Computed values

Formula	Symmetry	Case	Functional	Remark	Electron affinity (EA) [eV]	experiment
ordered In0.4Ga0.6P	R3m	(11-20) surface, 7.9 Å film	LDA	-	4.21	-
CsCNS	-	(100) film, about 8 Å thick, with Te for the outermost S	HSE06@PBE	-	1.35	-
Sb2Te3	-	sheet	LAK	-	4.10	-
ordered In0.5Ga0.5Se	P3m1	sheet, 3 layers	HSE06@PBE	doubtful	4.25	-
AgSbSeTe	P3m1	(11-20) surface, 4.2 Å film	PBE	-	3.38	-
B2NP	R3m	(11-20) surface, 8.7 Å film	PBEsol	-	4.70	-
SnGe2Se2Te	P3m1	(11-20) surface, 4.2 Å film	PBE	-	3.88	-
w-BN	P63mc	(10-10) surface, 6.6 Å film	MS2	-	1.11	BN (cubic, F-43m): electron affinity -0.3 eV
CdMgSSe	P3m1	(11-20) surface, 4.2 Å film	PBEsol	-	3.59	-
GeBi2Te4	-	sheet, under +3% of biaxial strain in its plane	PBE	doubtful	4.71	-
Al4SiO8	C2/m	(001) surface, 7.4 Å film	RPBE	-	3.94	-
SbPbAsO6	P312	(11-20) surface, 5.2 Å film	PBEsol	-	3.63	-